[r²SCAN] Pr3Al3V2O12 [Ia-3d], neutral Al vacancy (remark: 4f moments left out): change in total supercell magnetisation on introducing a vacancy = -3 Bohr magnetons
[r²SCAN] Nb2Hf4KN9 [Cmcm, #63]: G = 39 GPa, Young's modulus = 101 GPa